SrMgSbAs (space group No. 129); r2SCAN, for the best-conducting or the mean polarisation (remark: above a zero of ε1 at 2.04 eV that is too damped to count); energy of the first plasmon for the polarisation of highest conductivity or averaged over polarisations 13.34 eV
BaCaPt (space group No. 62), wavelength: 633, thickness: 10; PBEsol, for the best-conducting or the mean polarisation; energy of the first plasmon for the polarisation of highest conductivity or averaged over polarisations 2.48 eV
SrTl3 (space group No. 221), wavelength: 532, thickness: 10; PBEsol, for the best-conducting or the mean polarisation; energy of the first plasmon for the polarisation of highest conductivity or averaged over polarisations 9.64 eV
KCu2S2 (space group P42/m); r2SCAN+rVV10, for the best-conducting or the mean polarisation (remark: above a zero of ε1 at 0.60 eV that is too damped to count); energy of the first plasmon for the polarisation of highest conductivity or averaged over polarisations 2.20 eV
TiMo2C (space group No. 139), wavelength: 450, thickness: 10; PBE, for the best-conducting or the mean polarisation; energy of the first plasmon for the polarisation of highest conductivity or averaged over polarisations 21.86 eV
Li9Cu5Si5 (space group R3m); r2SCAN, for the best-conducting or the mean polarisation (remark: above a zero of ε1 at 2.02 eV that is too damped to count); energy of the first plasmon for the polarisation of highest conductivity or averaged over polarisations 15.78 eV
purple plague (AuAl2), wavelength: 633, thickness: 10; PBEsol, for the best-conducting or the mean polarisation; energy of the first plasmon for the polarisation of highest conductivity or averaged over polarisations 2.02 eV
YSeS (space group No. 129); r2SCAN, for the best-conducting or the mean polarisation; energy of the first plasmon for the polarisation of highest conductivity or averaged over polarisations 2.54 eV
Li2CaC6P (space group R3m); r2SCAN+rVV10, for the best-conducting or the mean polarisation; energy of the first plasmon for the polarisation of highest conductivity or averaged over polarisations 1.85 eV
Dy3Sc2S6 (space group C2/m), wavelength: 555, thickness: 200; PBEsol, for the best-conducting or the mean polarisation; energy of the first plasmon for the polarisation of highest conductivity or averaged over polarisations 1.98 eV
Ca2Pd (space group No. 189), wavelength: 633, thickness: 10; PBEsol, for the best-conducting or the mean polarisation; energy of the first plasmon for the polarisation of highest conductivity or averaged over polarisations 8.92 eV
InHfS2 (space group No. 166), wavelength: 633, thickness: 10; PBEsol, for the best-conducting or the mean polarisation; energy of the first plasmon for the polarisation of highest conductivity or averaged over polarisations 1.71 eV
Y4NiZn3 (space group No. 229); r2SCAN, for the best-conducting or the mean polarisation; energy of the first plasmon for the polarisation of highest conductivity or averaged over polarisations 12.98 eV
Nb2In7C (space group No. 164); r2SCAN, for the best-conducting or the mean polarisation; energy of the first plasmon for the polarisation of highest conductivity or averaged over polarisations 13.08 eV
LiNiAl2 (space group No. 225); r2SCAN, for the best-conducting or the mean polarisation; energy of the first plasmon for the polarisation of highest conductivity or averaged over polarisations 1.79 eV
SrCa3Pt (space group No. 65); r2SCAN, for the best-conducting or the mean polarisation (remark: above a zero of ε1 at 4.60 eV that is too damped to count); energy of the first plasmon for the polarisation of highest conductivity or averaged over polarisations 8.67 eV
NbMoSeS2 (space group P21/m); r2SCAN, for the best-conducting or the mean polarisation (remark: above a zero of ε1 at 0.92 eV that is too damped to count); energy of the first plasmon for the polarisation of highest conductivity or averaged over polarisations 22.58 eV
LiTiPt2 (space group No. 225); r2SCAN, for the best-conducting or the mean polarisation (remark: above a zero of ε1 at 2.06 eV that is too damped to count); energy of the first plasmon for the polarisation of highest conductivity or averaged over polarisations 10.31 eV
ThNTe (space group No. 129), wavelength: 633, thickness: 10; PBEsol, for the best-conducting or the mean polarisation; energy of the first plasmon for the polarisation of highest conductivity or averaged over polarisations 2.17 eV
LiNiSb (space group No. 215); r2SCAN, for the best-conducting or the mean polarisation; energy of the first plasmon for the polarisation of highest conductivity or averaged over polarisations 15.25 eV
TiSCl (space group No. 59), wavelength: 443, thickness: 10; r2SCAN, for the best-conducting or the mean polarisation; energy of the first plasmon for the polarisation of highest conductivity or averaged over polarisations 1.85 eV
LiAuGe (space group No. 216); r2SCAN, for the best-conducting or the mean polarisation (remark: above a zero of ε1 at 3.58 eV that is too damped to count); energy of the first plasmon for the polarisation of highest conductivity or averaged over polarisations 8.77 eV
Al5Zr19N24 (space group No. 156); r2SCAN, for the best-conducting or the mean polarisation; energy of the first plasmon for the polarisation of highest conductivity or averaged over polarisations 3.02 eV
YBiTe (space group No. 129); r2SCAN, for the best-conducting or the mean polarisation; energy of the first plasmon for the polarisation of highest conductivity or averaged over polarisations 15.94 eV
PtAsS (space group No. 198); r2SCAN, for the best-conducting or the mean polarisation (remark: above a zero of ε1 at 1.53 eV that is too damped to count); energy of the first plasmon for the polarisation of highest conductivity or averaged over polarisations 21.35 eV
CuSb2 (space group No. 205), wavelength: 633, thickness: 10; PBEsol, for the best-conducting or the mean polarisation; energy of the first plasmon for the polarisation of highest conductivity or averaged over polarisations 15.74 eV
NaLi2Cu2S3 (space group No. 164); r2SCAN, for the best-conducting or the mean polarisation; energy of the first plasmon for the polarisation of highest conductivity or averaged over polarisations 1.93 eV
ordered Rb0.5Na0.5Bi (space group No. 123); r2SCAN+rVV10, for the best-conducting or the mean polarisation; energy of the first plasmon for the polarisation of highest conductivity or averaged over polarisations 3.61 eV
Lu2SnO2 (space group No. 139); r2SCAN+rVV10, for the best-conducting or the mean polarisation; energy of the first plasmon for the polarisation of highest conductivity or averaged over polarisations 2.35 eV
LiMg2In2 (space group No. 63), wavelength: 300, thickness: 10; PBEsol, for the best-conducting or the mean polarisation; energy of the first plasmon for the polarisation of highest conductivity or averaged over polarisations 11.12 eV
SrNi2As2 (space group No. 139), wavelength: 633, thickness: 10; PBEsol, for the best-conducting or the mean polarisation; energy of the first plasmon for the polarisation of highest conductivity or averaged over polarisations 2.49 eV
MgBe13 (space group No. 226); r2SCAN, for the best-conducting or the mean polarisation (remark: above a zero of ε1 at 0.73 eV that is too damped to count); energy of the first plasmon for the polarisation of highest conductivity or averaged over polarisations 18.01 eV